First-principles data

rev-vdW-DF2 gives atomic hydrogen adsorbed on the Mo(110) surface with 1.7 preadsorbed acetylacetonate ligands per nm² (1.75 nm² cell, acac: acetylacetonate) (remark: the search may have missed a lower arrangement of the layer) a shortest H–Mo bond length between adsorbate and surface of 1.94 Å.